compound	symmetry	theory	bulk modulus B [GPa]
K3MgCoBiO6	C2, No. 5	SevenNet-l3i5 (machine-learned potential)	77
Au6ZnCu2	P-1, No. 2	PET-MAD-S 1.6 (machine-learned potential)	121
MgGa2SnN4	I-42m, No. 121	hybrid DFT (HSE06)	166
NiSn2	Pnnm	DFT (PBEsol)	77
RbCdGaBr6	P312, No. 149	PET-OMAD-S (machine-learned potential)	16
La2NiZnC	P4/mmm, No. 123	hybrid DFT (HSE06)	82
Sn4ZrS4Se6	P3m1, No. 156	PET-OMAD-S+D3(BJ) (machine-learned potential)	44
Nb2Co3Cu	R-3m, No. 166	SevenNet-l3i5 (machine-learned potential)	199